Simulation summary

Within PBEsol, Na5InS4 (P2_1/m) is found to have a computed band gap of 2.0 eV.
In the lab, IrSe2 (orthorhombic, Pnma) shows an optical gap of 1.0 eV (polycrystal, p-type, approximate value). Within LAK, IrSe2 (P4_2/mnm) is found to have a computed band gap of 0.0 eV.